Simulation summary

We ran a mean-field microkinetic model on optB88-vdW//rev-vdW-DF2 (worse than guessing on published processes) on thermal ALD of Cu on Cu(111) with [Cu(iPr-amd)]2 as precursor and HCOOH as co-reactant (doses: 10 Pa for 2 s then 100 Pa for 10 s, with 5 s purges, iPr-amd: N,N'-diisopropylacetamidinate) (remark: this model missed its lab check; the precursor already loosens a ligand as it lands; the model has no sink for the precursor's carbon, so any that stays limits growth; unlimited, CVD-like growth from an endless supply of gas) and found that its net per-cycle Cu growth at 100 °C is 17 atoms/nm², its net per-cycle Cu growth at 200 °C is 440 atoms/nm² and its net per-cycle Cu growth at 300 °C is 8400 atoms/nm².